Simulation summary

formula; system; functional; remark; activation energy from the adsorbed reactant [eV]
the reaction CHCHCH* → C2H2* + CH* on Al/Ni-terminated NiAl(110); -; rev-vdW-DF2; this method missed its lab check; 0.96
CH3C(C)C(CH3)CO(ads) → CH2C(C)C(CH3)CO(ads) + H(ads) on the Ru(10-15) surface; -; optB88-vdW//rev-vdW-DF2; the same calculation in rev-vdW-DF2 missed its lab check; 0.21
the reaction Mo(CH2CHCH2)Cp(CO)2* → Mo(cyclo[CCHCHCHCH])(CH2CHCH2)(CO)2* + H* on Mo(110) precovered with 4.6 H per nm²; 1.75 nm² cell; rev-vdW-DF2; "this method missed its lab check on clean surfaces' barriers; a bond is so stretched that an adsorbate may be little more than its pieces; an adsorbed state may be short-lived; the barrier may be far too high, as the path may not begin at the reactant's lowest pose"; 1.06
the reaction CH3CH2C* → CH3CHC* + H* on Si-terminated TiSi(210) (axes b < c < a); -; r2SCAN+rVV10//rev-vdW-DF2; the same calculation in rev-vdW-DF2 missed its lab check; 0.63
the reaction CH2C* → CH2* + C* on Mo/Si-terminated tetragonal MoSi2(110); -; RPBE//rev-vdW-DF2; -; 1.96
the reaction NH2NH* → NH2N* + H* on Ir(211); -; RPBE//rev-vdW-DF2; -; 1.11
reaction Sc(cyclo[CCHCHCHCH])Cp2* → ScCp2* + cyclo[CCHCHCHCH]* on Al/Sc-terminated Al3Sc(111); -; optB88-vdW//rev-vdW-DF2; "the same calculation in rev-vdW-DF2 missed its lab check; the surface itself rearranges"; 0.73
CH2CH* → CH2* + CH* on Al/Ir-terminated IrAl(110); -; r2SCAN+rVV10//rev-vdW-DF2; the same calculation in rev-vdW-DF2 missed its lab check; 1.49
dissociation step *CH3C(C)NH → *CH3CNH + *C on the (111) facet of Rh; -; r2SCAN+rVV10//rev-vdW-DF2; "the same calculation in rev-vdW-DF2 missed its lab check; the slab's lower magnetic state isn't used"; 0.71
cleavage of CCCCC* into CCC* and C2* on PtSi(011) terminated by Si (axis convention b < a < c); -; optB88-vdW//rev-vdW-DF2; "the same calculation in rev-vdW-DF2 missed its lab check; a much lower path may exist"; 2.57